{"formula": "Ba3 Hf2 O9 Ti1", "sg": "P-3m1", "xc": "r2SCAN + spin-orbit coupling", "hole-band spin splitting [meV]": 0.00, "linear-in-k valence-band spin-splitting parameter [eV Å]": 0.00, "CB split-off energy [eV]": 0.089, "conduction-band spin splitting Δ_c [meV]": 0.00, "spin-splitting coefficient α_CB [eV Å]": 0.00}
{"formula": "Sr2GdCu2RuO8", "sg": "P4/mbm", "xc": "r2SCAN+U", "net magnetization [μB/atom]": 0.0}
{"formula": "Ag1 O4 P1 Zn1", "sg": "P2_1/c", "xc": "r2SCAN meta-GGA", "average Bader charge of Ag [e]": 0.71, "average Bader charge of Zn [e]": 1.41, "average Bader charge of P [e]": 3.87, "average Bader charge of O [e]": -1.50}
{"formula": "Ga2 Ta2 V1", "sg": "P4/mbm", "xc": "r2SCAN meta-GGA", "CIELAB lightness L*": 76, "CIELAB a*": 0.00, "CIE 1976 b* coordinate": 1, "C* value in CIELAB color space": 1}
{"formula": "Ca1 Mn1 Na1 O4", "sg": "Cmcm", "xc": "r2SCAN+U", "magnitude of the Ca quadrupole coupling constant [MHz]": 1.40, "highest NQR transition frequency for Ca [MHz]": 0.299, "zz component of the Mn electric-field-gradient tensor in its principal axis system [×10²¹ V/m²]": 0.71, "(V_xx − V_yy)/V_zz at the Mn site": 0.91, "magnitude of the Mn quadrupole coupling constant [MHz]": 5.70, "highest NQR transition frequency for Mn [MHz]": 1.53}
{"formula": "La2RuIn8", "sg": "P4/mmm", "xc": "r2SCAN meta-GGA", "stiffness matrix element C11 [GPa]": 122, "stiffness matrix element C12 [GPa]": 35.8, "stiffness matrix element C13 [GPa]": 40.4, "stiffness matrix element C33 [GPa]": 114, "stiffness matrix element C44 [GPa]": 40.6, "stiffness matrix element C66 [GPa]": 38.9}
{"formula": "Ca8Ag2Bi", "sg": "C2/m", "xc": "r2SCAN meta-GGA", "E_form [eV per atom]": -0.3}
{"formula": "Cu7 Ge1", "sg": "Fm-3m", "xc": "r2SCAN meta-GGA", "V/N [Å3/atom]": 12}
{"formula": "C11H16O2", "sg": "P2_1", "xc": "r2SCAN+rVV10", "H–O nearest-neighbor distance [Å]": 0.98, "C–H nearest-neighbor distance [Å]": 1.08, "smallest carbon–carbon separation d_min [Å]": 1.39}
{"formula": "RbAlBr6", "sg": "P1", "xc": "r2SCAN+rVV10", "formation energy relative to the convex hull [meV/atom]": 26, "energy of cohesion [eV per atom]": 2.85, "crystallographic density D_x [g cm⁻³]": 3.56}
{"formula": "Ba2GdNbO6", "sg": "Fm-3m", "xc": "r2SCAN meta-GGA", "G [GPa]": 77.6, "Young's modulus of elasticity [GPa]": 198, "Poisson's coefficient ν": 0.27, "crystallographic density D_x [g cm⁻³]": 6.67, "bulk modulus of elasticity [GPa]": 145, "universal anisotropy": 0.38}
{"formula": "C14H26CdN2O12", "sg": "P-1", "xc": "r2SCAN+rVV10", "electron DOS mass m_de [mₑ]": 7.5, "N_C (300 K) [cm⁻³]": 5.2e+20, "E_CB2 − E_CB1 [eV]": 0.64, "m_h [mₑ]": 19, "hole density-of-states effective mass [mₑ]": 15, "effective valence band density of states (300 K) [cm⁻³]": 1.4e+21}
{"formula": "RbCaCuH4", "sg": "P21/m", "xc": "r2SCAN meta-GGA", "bulk modulus divided by modulus of rigidity": 1.91, "longitudinal acoustic velocity [km/s]": 3.72, "transverse sound velocity [km/s]": 2.06, "average sound velocity [km/s]": 2.30, "Θ_D [K]": 276, "minimum lattice thermal conductivity κ_min [W m⁻¹ K⁻¹]": 0.71}
{"formula": "Cs2Ca(CO3)2", "sg": "R-3m", "xc": "r2SCAN meta-GGA", "magnitude of the Ca quadrupole coupling constant [MHz]": 2.20, "highest NQR transition frequency for Ca [MHz]": 0.471, "zz component of the C electric-field-gradient tensor in its principal axis system [×10²¹ V/m²]": 3.00, "(V_xx − V_yy)/V_zz at the C site": 0.00, "zz component of the O electric-field-gradient tensor in its principal axis system [×10²¹ V/m²]": -12.6, "(V_xx − V_yy)/V_zz at the O site": 0.98}
{"formula": "Co7 P4", "sg": "P-6m2", "xc": "r2SCAN meta-GGA", "(ρλ)_max (worst transport axis) [×10⁻¹⁶ Ω m²]": 36.5}
{"formula": "Ag3CuIn4Te8", "sg": "P-4", "xc": "r2SCAN+rVV10", "In 5p PDOS per atom integrated over occupied states": 1.7, "Te 5s PDOS per atom integrated over occupied states": 1.7, "centre of gravity of the occupied Te 5s states with respect to the top of the valence band [eV]": -11.37, "Te 5p PDOS per atom integrated over occupied states": 4.5, "centre of gravity of the occupied Te 5p states with respect to the top of the valence band [eV]": -2.80}